Within PBEsol (partly with r²SCAN force constants) + T-matrix and Boltzmann transport, the C$_\text{Al}$ defect in wurtzite AlN in P6$_{3}$mc, No. 186 (charge state 0, 1 unpaired spin, C displaced from the lattice site, defect density 1e20 cm⁻³) (remark: the same calculation in r2SCAN missed its lab check; leaves out scattering by the defect's spin or reorientation) is found to have a mean rate of pure mass-difference scattering of phonons by defects at 2 THz of 0.039 ns⁻¹, a mean rate of pure mass-difference scattering of phonons by defects at 3 THz of 0.19 ns⁻¹, a mean rate of pure mass-difference scattering of phonons by defects at 4 THz of 0.60 ns⁻¹, a mean rate of pure mass-difference scattering of phonons by defects at 6 THz of 3.3 ns⁻¹, a mean rate of pure mass-difference scattering of phonons by defects at 8 THz of 19 ns⁻¹ and a mean rate of pure mass-difference scattering of phonons by defects at 12 THz of 62 ns⁻¹. Within transition-state theory on r²SCAN+rVV10, the reaction [C4H4N]* + MoO2Cl2 → Cl* + [C4H4N]MoO2Cl at a full inhibitor layer of pyrrole (bound by pyrrole + OH* → C4H4N* + H2O; 2.7 per nm²), less one molecule per cell, on a-Al$_{2}$O$_{3}$ (7.2 OH/nm²) (surface cell area 1.11 nm², p = 10 Pa) (remark: not checked against measurements; from a constrained structure, not a true saddle; one patch of a glass that a learned potential made; the slab has a lower form; with estimated vibrations) is found to have a log10 of the net rate per site in s⁻¹ at 250 °C, ignoring competing reactions of -1.6, a log10 of the net rate per site in s⁻¹ at 400 °C, ignoring competing reactions of -1.3 and a log10 of the net rate per site in s⁻¹ at 550 °C, ignoring competing reactions of -1.0. Within r²SCAN with semicore states, a Ga atom (bonded to 4 O at 1.84 to 1.91 Å) in amorphous In-Ga-Zn oxide (In:Ga:Zn = 2:2:1) (defect-free, quenched sample 2) (remark: such values missed their lab check; a learned potential made the glass) is found to have a ⁷¹Ga C_Q of 16.8 MHz. the asymmetric 46.4° grain boundary (12 -11 5)/(16 -3 -5) (Σ29) in bcc W was studied in LAK + Landauer transport (remark: the same calculation in r2SCAN missed its lab check), where its specific resistance equals 1.73 fΩ m², its mean electron reflectance with the (12 $\bar{1}$1 5) grain as the incident side equals 54.6 %, its mean electron reflectance with the (16 $\bar{3}$ $\bar{5}$) grain as the incident side equals 57.2 % and its conductance per area from the Landauer formula equals 0.3234 ×10¹⁵ S/m².